DFT results

Q: What does DFT-PBE give for LaYSc2O6 (P4/mmm)?
A: The volume per atom is 13.3 Å^3/atom.

Q: What does revPBE+D3(BJ) give for Ba2SbI (P4/mmm, #123) ((001) in-plane biaxial strain of +0.8%) (remark: without LO-TO splitting)?
A: The maximum zone-center phonon frequency (no LO-TO splitting) is 119 1/cm.

Q: What does LDA (VWN) give for CoPd3Ni2 (C2/m, #12) (uniaxial strain ∥ [001]: -4.5%)?
A: The magnetic moment is 0.69 μ_B/atom.

Task: estimate the DFT-PBEsol result for YNiBi (F-43m, #216) (using the YPtBi cell parameters).
Answer: largest atomic spin magnetic moment 0.000 Bohr magnetons

Q: What does LDA+U give for ScIn3 (Pm-3m, #221) (using the LaIn3 cell parameters)?
A: The mean Fermi velocity ⟨vF⟩ is 6.011 10⁵ m/s.

Task: estimate the PBE+D3(BJ) result for pyrite copper disulfide (relaxed from P21).
Answer: enthalpy of formation -0.25 eV per atom

Q: What does MACE-MPA-0+D3(BJ) (machine-learned potential) give for BaAl2ZrO6 (R32, #155)?
A: The volume per atom is 11.0 Å^3/atom.

Task: estimate the DFT-PBE result for Sc2GaYN4 (Imm2).
Answer: harmonic mean of the directional hole effective masses 0.369 m0

Q: What does DFT-PBEsol give for MnPtNi2 (Cmmm, #65) (remark: not the ground state)?
A: The DOS near EF (about ±0.2 eV) is 0.898 states/eV per atom, the mean Fermi velocity ⟨vF⟩ is 3.163 10⁵ m/s, the DOS spin polarization near EF is -4.39 %, the largest atomic spin magnetic moment is 3.473 Bohr magnetons, the free-carrier plasma energy averaged over all directions is 5.635 eV and the ρ0λ averaged over transport directions is 7.690 10⁻¹⁶ Ω m².

Q: What does SevenNet-0 (machine-learned potential) give for ordered Hf0.25Zr0.75O2 (P-4m2, #115) ((001) in-plane biaxial strain of -0.75%)?
A: The volume per atom is 11.5 Å^3/atom.

Task: estimate the DFT-PBE result for ordered Ge0.5Sn0.5O2 (Cmmm, #65).
Answer: volume per atom 11.3 Å^3/atom

Q: What does DFT-PBEsol give for VNiGe2Si2 (F222, #22)?
A: The volume per atom is 13.4 Å^3/atom.